amorphous In-Ga-Zn-O (In:Ga:Zn = 4:2:3), O atom (neighbours Ga at 1.86 Å (which has 4 O), Ga at 1.87 Å (4 O), In at 2.18 Å (6 O)), defect-free, melt-quenched sample 3, broadened by 1 eV, energy scale aligned to the experimental peak of ZnO
functional: r²SCAN with a full core hole
remark: not checked against measurements; a learned potential made the glass
O K-edge XANES peak height (absolute cross section, peak 1 of 3): 1.03 Mb
σ_abs at O K-edge peak 2 of 3: 1.08 Mb
absolute height of the 3rd of 3 oxygen K-edge absorption peaks: 0.39 Mb

wurtzite GaN (space group P6₃mc, no. 186), B_Ga–V_Ga, charge -2, spin 1/2, about C1 symmetry, nucleus: N with 1 B at 1.60 Å and 2 Ga at 1.99 to 2.00 Å, with the most spin
functional: r²SCAN on HSE06 geometries
remark: in a test radical the isotropic part was over 25% off the all-electron value
¹⁴N Fermi contact hyperfine constant: 61.4 MHz
¹⁴N anisotropic hyperfine constant b (A∥ = a + 2b): 38.2 MHz

gas-phase dissociation GeCl2(OtBu) → GeCl(OtBu) + Cl
functional: ωB97M-V//ωB97X-D3(BJ)
remark: not checked against measurements
dissociation energy at 0 K: 1.85 eV

second intermediate in the cleavage of the Si–Ge bond of the SiGe cluster model SiH₂(GeH₃)-GeH₃ by OH⁻ in aqueous solution, 3 further explicit waters, etchant at 1 mol/L, associative path; at this point: with the bond broken and a new group on the center
functional: ωB97M-V/SMD//B3LYP-D4
intrinsic atomic orbital (IAO) charge on the Si center: 0.89 e
leaving-germanium IAO charge: -0.42 e
Si-O Wiberg bond order (new bond): 0.75

free pair of neutral gallium and thallium atoms, collision: head-on, energy: CM frame, electronic state: lowest found
functional: scalar-relativistic r²SCAN
remark: not checked against measurements; lacks spin-orbit coupling, which matters here
distance of closest approach at 1 eV: 2.006 Å
distance of closest approach at 3 eV: 1.877 Å
distance of closest approach at 10 eV: 1.662 Å
distance of closest approach at 30 eV: 1.427 Å
distance of closest approach at 100 eV: 1.161 Å

Rh3Pb2Se2 (space group R-3m), r2SCAN structure
functional: r²SCAN
average Fermi velocity: 3.67 ×10⁵ m/s

α-cristobalite SiO₂(101) slab with single (Q3) silanols at a coverage of 4.9 nm⁻², Hf atom (in Cl3HfMgO; bonded to O and 3 Cl) of the adsorbed product of the step Mg-O-H* + HfCl4 → Mg-O-HfCl3* + HCl (earlier: MgCp2 binds at O-H and loses Cp as CpH, then H2O replaces the grafted group's Cp with OH, releasing CpH), adsorbed at an areal density of 0.61/nm²
functional: r²SCAN+rVV10
remark: the product may have lower forms
hafnium–oxygen bond length: 1.82 Å
shortest Hf–Cl bond length: 2.33 Å
largest bond length d(Hf–Cl): 2.38 Å
Δz above the uppermost heavy atom of the adsorbate-free surface: 2.7 Å

the reaction HCHO* → HCO* + H* on Ir(111) precovered with 13.6 F per nm², 1.03 nm² cell
functional: RPBE//rev-vdW-DF2
activation energy (E_a) relative to the adsorbed reactant state: 0.76 eV
E_a of the reverse step, with the products adsorbed apart as the reference: 0.85 eV

clean (110) surface of molybdenum, reaction Mo(NtBu)2(NMe2)2 → Mo(NtBu)(NMe2)2* + NtBu* (Mo(NtBu)2(NMe2)2 = bis(tert-butylimido)bis(dimethylamido)molybdenum) at a full inhibitor layer of pyridine (bound by pyridine → C5H4N* + ½ H2; 4.6 per nm²), 10 Pa gas pressure, 1.54 nm² cell
functional: transition-state theory on optB88-vdW//r²SCAN+rVV10
remark: not checked against measurements; from a constrained structure, not a true saddle; the final products' energy is unknown; the inhibitors move aside, over an unknown barrier; with estimated vibrations
lg(r_net / s⁻¹) per site, competing pathways excluded, T = 150 °C: -100.2
lg(r_net / s⁻¹) per site, competing pathways excluded, T = 250 °C: -82.3
lg(r_net / s⁻¹) per site, competing pathways excluded, T = 350 °C: -70.1

alpha-phase Al₂O₃ with a clean exposed (0001) plane, ordered monolayer of the thiol C11H22S (R-SH → RS* + H*, R = undec-10-enyl, H* on a surface anion), areal density 2.56 nm⁻², 1-molecule supercell
functional: BEEF-vdW on rev-vdW-DF2 geometries
remark: not checked against measurements
reaction energy per molecule relative to the uncoated surface and gas-phase molecules (negative = favorable): -1.90 eV

SiN on the mixed aluminum/iridium-terminated IrAl (110) surface
functional: rev-vdW-DF2
remark: this method missed its lab check
formation energy taking NH₃(g), SiH₄(g) and H₂(g) as reference states: -0.20 eV

amorphous In-Ga-O with In:Ga = 3:1, O atom (bonded to 4 In; 3.47 Å from the defect) at an O vacancy (charge +2; the missing O was bonded to 3 In and 1 Ga; nearest metals In at 2.2 Å, Ga at 2.3 Å, In at 2.3 Å, In at 2.8 Å and Ga at 3.1 Å)
functional: r²SCAN
remark: such values missed their lab check; a learned potential made the glass; the sign means little, as η is near 1
¹⁷O quadrupolar coupling constant C_Q: -3.56 MHz
asymmetry parameter of the nuclear quadrupole interaction: 0.95

InGaZnO₄ with an amorphous structure, O atom (bonded to 1 In and 2 Ga; to 1 In and 3 Ga without the defect; 1.86 Å from the defect) at an O vacancy holding one H (charge +1; as H on metal; the missing O was bonded to 2 Ga and 1 Zn; nearest metals Zn at 2.2 Å, Ga at 2.2 Å, Ga at 2.4 Å, Zn at 2.8 Å and Ga at 3.2 Å)
functional: r²SCAN
remark: not checked against measurements; a learned potential made the glass; without the cell's charged background, about 0.2 eV higher per unit of positive charge; with the core hole its sign may differ
initial-state O 1s core-level shift (CLS) from the mean O binding energy in the defect-free film: 0.16 eV
O 1s BE shift (initial state only, same atom, defective minus pristine): 0.42 eV

zinc-blende GaSb (space group F-43m, no. 216), Zn_Ga center, charge state -1, free-carrier scattering neglected, defect concentration 1 × 10²⁰ cm⁻³
functional: r²SCAN + T-matrix and Boltzmann transport
remark: this method missed its lab check on dopants that give free carriers
κ_lat at room temperature with the defects modeled as pure mass disorder: 36.2 W/(m·K)

amorphous In-Ga-O with In:Ga = 1:1, In atom (with a share of the trapped electrons; neighbours O at 2.09, 2.18, 2.24 and 2.36 Å; nearest metal In at 2.98 Å; 1.72 Å from the defect) at an O vacancy (charge 0; the missing O was bonded to 3 In; nearest metals In at 1.7 Å, In at 1.9 Å, In at 2.6 Å, Ga at 3.4 Å and Ga at 3.5 Å)
functional: r²SCAN
remark: not checked against measurements; a learned potential made the glass; with the core hole its sign may differ
initial-state In 1s core-level shift (CLS) from the mean In binding energy in the defect-free film: 0.39 eV
In 1s BE shift (initial state only, same atom, defective minus pristine): 0.48 eV

amorphous In-Ga-Zn-O (In:Ga:Zn = 1:2:1), In atom (bonded to 6 O at 2.08 to 2.37 Å), quenched sample no. 1, free of defects
functional: r²SCAN
remark: such values missed their lab check, which had only other elements; a learned potential made the glass
¹¹⁵In C_Q: 227 MHz
asymmetry parameter of the nuclear quadrupole interaction: 0.48